Calculated properties

We ran r²SCAN+U on CaMg$_{14}$FeSi$_8$O$_{32}$ (P$\bar{1}$) and found that its mass per unit volume is 3.30 g cm⁻³ and its energy above the convex hull of competing phases is 17 meV atom⁻¹.